Computed values

Calculations on Ti2MoC2 (C2/m) with r2SCAN meta-GGA yield a K$_{0}$ of 196 GPa.
With derived from r²SCAN and from the RPA on formation and cohesion (on r²SCAN's orbitals), we obtain for SrS$_{2}$ (I4/mcm, #140) a RPA correction to the DFT formation energy of -0.039 eV/atom.
Calculations on Sr2CuSi (R3m) with r2SCAN meta-GGA yield a computed band gap E$_{g}$ of 0.00 eV.
Calculations on Ca$_{4}$YO(BO$_{3}$)$_{3}$ (Cm, #8) with diffusion Monte Carlo on cohesion (with LDA's fixed nodes) yield a DMC cohesive energy of 6.44 eV/atom.
With r2SCAN meta-GGA, we obtain for Mg$_{2}$Rh$_{5}$GeB$_{2}$ (P4/mbm, #127) a K$_{0}$ of 208 GPa.
Calculations on the (10-10) surface of KScSiO4 (P31c) with r2SCAN meta-GGA yield an ionization potential of 4.96 eV.
With r2SCAN meta-GGA, we obtain for CrNiSi (Pnma, #62) a V/N of 12.3 Å^3/atom.
With r²SCAN+rVV10, we obtain for SbAsTeSe2 (R3m) a mass density of 5.99 g/cm^3, a decomposition energy (negative if stable) of 51 meV/atom and a cohesion energy of 2.87 eV/atom.